DFT-PBEsol run on Ca1 Mn1 O1 S1 (Cmc21), (100)-oriented surface, 3.7 Å slab (remark: not the ground state) finished: magnetic moment = 1.2 μB/atom
DFT-r2SCAN run on Ga6 Mn5 (Immm), (001)-oriented surface, 11.8 Å slab finished: magnetic moment = 1.6 μB/atom
DFT-HSE06 run on B2 Ba2 Co1 O6 (C2/m), (100)-oriented surface, 4.2 Å slab (remark: not the ground state) finished: magnetic moment = 0.3 μB/atom
DFT-PBEsol run on Co1 Rh1 (C2/m), (001)-oriented surface, 8.6 Å slab (remark: doubtful) finished: magnetic moment = 1.2 μB/atom
DFT-PBEsol run on Au2 Dy1 In1 (Fm-3m), (110)-oriented surface, 9.8 Å slab finished: magnetic moment = 1.2 μB/atom
TASK run on Co5 Mn1 (P4/mmm), (101)-oriented surface, 11.9 Å slab (remark: doubtful) finished: magnetic moment = 2.1 μB/atom
DFT-r2SCAN run on Cu1 O6 Os1 Sr2 (I4/m), (100)-oriented surface, 8.0 Å slab finished: magnetic moment = 0.2 μB/atom
DFT-PBEsol run on Br6 Cr1 Mg1 Rb1 (P312), (11-20)-oriented surface, 10.0 Å slab finished: magnetic moment = 0.3 μB/atom
HLE17 run on Cr2CuAgSbS6 (C2) finished: magnetic moment = 0.5 μB/atom
GAM run on Cr1 La1 S3 (Pnma) finished: magnetic moment = 0.6 μB/atom
DFT-HSE06 run on Ba2TbSbO6 (Fm-3m), (110) surface, 8.9 Å film finished: magnetic moment = 0.6 μB/atom
DFT-PBEsol run on Au2 Cu1 Ti1 (P4/mmm), (110)-oriented surface, 6.3 Å slab (remark: doubtful) finished: magnetic moment = 0.0 μB/atom
PBEsol+SOC run on Al1 Mn1 Pt1 Ti1 (F-43m), (110)-oriented surface, 4.2 Å slab (remark: doubtful) finished: magnetic moment = 0.5 μB/atom
rVV10+SOC run on FePt2Zn (P4/mmm), (110) surface, 5.9 Å film finished: magnetic moment = 0.9 μB/atom
DFT-HSE06 run on WVO4 (I41md), (110) surface, 4.7 Å film finished: magnetic moment = 0.2 μB/atom
OFR2 run on Mn5 Te4 (I4/m) finished: magnetic moment = 1.0 μB/atom
DFT-HSE06 run on FeCoSi, (010) film, about 7 Å thick, with Rh for the outermost Co finished: magnetic moment = 1.2 μB/atom
DFT-r2SCAN run on Co1 O6 Se1 Sr1 (P312) finished: magnetic moment = 0.1 μB/atom
DFT-r2SCAN run on Fe5 Si1 (P-3m1), (11-20)-oriented surface, 5.9 Å slab finished: magnetic moment = 2.1 μB/atom
DFT-HSE06 run on Ga1 Mn1 Ni1 Pd1 (I-4m2), (100)-oriented surface, 5.7 Å slab finished: magnetic moment = 1.2 μB/atom
DFT-PBEsol run on Al3 Co1 Ir1 Ni1 (Amm2), (010)-oriented surface, 6.2 Å slab finished: magnetic moment = 0.0 μB/atom
DFT-PBEsol run on Co4 Rh1 (R-3m), (0001)-oriented surface, 10.1 Å slab finished: magnetic moment = 1.5 μB/atom
DFT-PBEsol run on Ca2CuFeO3Se (P4/nmm), (100) surface, 5.7 Å film finished: magnetic moment = 0.5 μB/atom
DFT-r2SCAN run on P1 S1 U1 (P4/nmm), (100)-oriented surface, 11.1 Å slab finished: magnetic moment = 0.8 μB/atom